crystal & symmetry & system & theory & remark & surface energy [J/m²] \\
\hline
LiAg3Ru2O6 & C2/m & (010) slab, 4.4 Å film & DFT (LDA) & doubtful: it includes the strain energy of another functional's geometry & 1.80 \\
Zr2AuAl2 & P4/mbm & (100) slab, 16.4 Å film & PET-OMat-S (machine-learned potential) & - & 1.71 \\
Fe2Co2Ni & I4mm & (100) slab, 3.7 Å film & HSEsol & doubtful: it includes the strain energy of another functional's geometry & 2.38 \\
NiAu2 & I4/mmm & (110) slab, 6.0 Å film & DFT-r2SCAN & doubtful: it includes the strain energy of another functional's geometry & 1.38 \\